| Formula | Case | Method | Remark | per-solute average segregation energy vs. the ground-state site in bulk Ru, negative if bound [eV] |
|---|---|---|---|---|
| C-decorated hcp Ru (10 -6 -4 1)/(8 -6 -2 -9) 70° asymmetric GB | lowest arrangement found, 3.97 solute atoms per nm² | r2SCAN meta-GGA | not checked against measurements; the solute changed the boundary's structure | -1.55 |